Pb₂SnSTeSe (Cm, #8) by HSE06 => enthalpy of mixing ΔH_mix from the P3m1 end members Pb₂SnSTe₂ and Pb₂SnSSe₂ 10.79 meV per atom